Simulation summary

[PBEsol] ordered Hf₀.₂₅Zr₀.₇₅Se₂ in C2/m, #12, under uniaxial strain of -1.2% in the [100] direction (remark: doubtful: the gap is so narrow that the bands may be crossed or inverted): calculated smallest direct gap = 0.161 eV